In<sub>3</sub>Se<sub>4</sub> (R-3m), Na incorporated on the In sublattice (6-fold site), site fraction 1/12 by r2SCAN (remark: doubtful: it includes the strain energy of another functional's geometry) → energy of substitution -1.43 eV
rhombohedral barium bismuthate (R-3), Au incorporated on the Bi sublattice (site 2 of 2), site fraction 1/6 by r2SCAN → energy of substitution 3.24 eV
PdTe<sub>2</sub>O<sub>5</sub> (C2/c), Se incorporated on the Te sublattice, site fraction 1/8 by r2SCAN → energy of substitution 0.73 eV
SnCd<sub>2</sub>Se<sub>4</sub> (I-42m), Sb incorporated on the Se sublattice, site fraction 1/20 by MACE-MPA-0 (machine-learned potential) → energy of substitution 1.41 eV
PdIrLa<sub>2</sub> (Fm-3m), Mn incorporated on the Ir sublattice, site fraction 1/8 by MACE-MPA-0 (machine-learned potential) → energy of substitution 2.07 eV
L12 Pt<sub>3</sub>Ti (Pm-3m), Zn incorporated on the Ti sublattice, site fraction 1/8 by vdW-DF3-opt2 (remark: doubtful: it includes the strain energy of another functional's geometry) → energy of substitution 1.14 eV
Ti<sub>2</sub>NbHf<sub>2</sub>C<sub>5</sub> (R-3m), vanadium incorporated on the Ti sublattice, site fraction 1/8 by r2SCAN+SOC (remark: doubtful: it includes the strain energy of another functional's geometry) → energy of substitution 1.28 eV
Ti2Si2MoC5 (R3m), Sb substituting for Si (site 2 of 2), 1 in 8 by r2SCAN → energy of substitution 2.48 eV